Computed values

compound	symmetry	case	theory	erbium displacement from the lattice site in the +1 charge state [Å]
rutile SnO2	P42/mnm	Er on Sn's site	DD-RSH-CAM	0.34